Simulation summary

## GeIr in P6$_3$/mmc, #194
HSE results
lowest optical phonon at the zone centre (negative if imaginary): 81.42 cm⁻¹

## BaCoRhP2 in I-4m2
GGA-PBEsol results
lowest optical phonon at the zone centre (negative if imaginary): 92.46 cm⁻¹

## MnNa$_2$O$_8$P$_2$Sr in P$\bar{3}$m1, #164
SevenNet-l3i5 (machine-learned potential) results
lowest optical phonon at the zone centre (negative if imaginary): -95.87 cm⁻¹

## V2Ag5 in I4/mmm
MACE-MPA-0 (machine-learned potential) results
remark: doubtful: it relaxed to a cell whose proportions differ from the given one's by over 8%
lowest optical phonon at the zone centre (negative if imaginary): 43.18 cm⁻¹

## gallium orthovanadate (GaVO$_4$) in Pnc2, #30
PET-OMat-S (machine-learned potential) results
lowest optical phonon at the zone centre (negative if imaginary): 131.2 cm⁻¹

## VCr7 in P4/mmm
HSE12 results
lowest optical phonon at the zone centre (negative if imaginary): 198.4 cm⁻¹

## HgLa$_2$NiO$_6$ in R$\bar{3}$, #148
CHGNet 0.3.0 (machine-learned potential) results
lowest optical phonon at the zone centre (negative if imaginary): 78.69 cm⁻¹

## C$_7$H$_6$N$_4$Se$_3$ in P$\bar{1}$, #2
PET-MAD-S 1.6+D3(BJ) (machine-learned potential) results
lowest optical phonon at the zone centre (negative if imaginary): 29.61 cm⁻¹

## ordered LiIn$_{0.5}$Ga$_{0.5}$SeTe in C2, #5
GGA-PBEsol results
lowest optical phonon at the zone centre (negative if imaginary): 50.60 cm⁻¹

## C7H10O5 in P21, at 1.5 GPa
rVV10 results
lowest optical phonon at the zone centre (negative if imaginary): 59.10 cm⁻¹

## Ti7Ru in I4/mmm
GGA-PBEsol results
lowest optical phonon at the zone centre (negative if imaginary): 91.93 cm⁻¹

## Mn2O3 in R-3, -2% biaxial strain in the (0001) plane
SevenNet-l3i5 (machine-learned potential) results
remark: doubtful
lowest optical phonon at the zone centre (negative if imaginary): 48.37 cm⁻¹

## Cd$_2$PtY in Cmcm, #63
GGA-PBEsol results
lowest optical phonon at the zone centre (negative if imaginary): 61.76 cm⁻¹

## Ba$_2$OsP$_2$ in I4/mmm, #139
MACE-MPA-0 (machine-learned potential) results
lowest optical phonon at the zone centre (negative if imaginary): -44.22 cm⁻¹

## Pb$_2$SeSnTe$_2$ in Immm, #71
PET-OMat-S (machine-learned potential) results
lowest optical phonon at the zone centre (negative if imaginary): -74.43 cm⁻¹

## Mg3Cu4Sn in I4/mmm
GGA-PBEsol results
lowest optical phonon at the zone centre (negative if imaginary): 67.70 cm⁻¹

## CNb$_2$Ta in Cmmm, #65
PET-OMat-S (machine-learned potential) results
lowest optical phonon at the zone centre (negative if imaginary): 85.72 cm⁻¹

## CrNi$_2$O$_8$Zn$_5$ in P4/mmm, #123
GGA-PBEsol results
lowest optical phonon at the zone centre (negative if imaginary): 88.00 cm⁻¹

## CCaRu in P4/nmm, #129
PET-OMat-S (machine-learned potential) results
lowest optical phonon at the zone centre (negative if imaginary): 78.78 cm⁻¹

## Ni$_3$V$_2$ in I4/mmm, #139
MACE-MPA-0 (machine-learned potential) results
lowest optical phonon at the zone centre (negative if imaginary): 106.2 cm⁻¹

## Cu$_2$NiRh$_3$ in P4mm, #99
PET-OMat-S (machine-learned potential) results
lowest optical phonon at the zone centre (negative if imaginary): 89.14 cm⁻¹

## Co$_4$Ga$_3$Ti in Pmmm, #47
MACE-MPA-0 (machine-learned potential) results
lowest optical phonon at the zone centre (negative if imaginary): 104.9 cm⁻¹

## C$_{52}$H$_{46}$O$_4$ in P$\bar{1}$, #2, pressure: 2 GPa
r2SCAN+D3(BJ) results
remark: doubtful: the cell isn't fully relaxed
lowest optical phonon at the zone centre (negative if imaginary): 48.91 cm⁻¹

## Cu3PtZn in C2/c
PET-OMat-S (machine-learned potential) results
lowest optical phonon at the zone centre (negative if imaginary): 53.09 cm⁻¹